Computed values

| formula | space group | system | functional | remark | principal value of A(⁵⁷Fe) closest to zero [MHz] | ⁵⁷Fe principal HFCC (middle of the three by magnitude) [MHz] | principal ⁵⁷Fe hyperfine coupling constant of largest magnitude [MHz] | core contribution to A_iso(⁵⁷Fe) [MHz] |
|---|---|---|---|---|---|---|---|---|
| 3C-SiC | F-43m | Fe on Si's site, 3C polytype, charge +2, spin 1, about Td symmetry, nucleus: Fe with 4 C at 1.91 Å, part of the defect and with the most spin | HSE06 | transition-metal guests' couplings missed their lab check; may be spin-contaminated; the orbital term is left out, and may be large | -7.30 | -7.30 | -7.30 | -46.4 |
| MgO | Fm-3m | Fe on Mg's site, charge +2, spin 2, about D4h symmetry, nucleus: Fe with 6 O at 1.90 to 2.09 Å, part of the defect and with the most spin | HSE06 | transition-metal guests' couplings missed their lab check; the orbital term is left out, and may be large | -9.62 | -19.1 | -19.1 | -31.4 |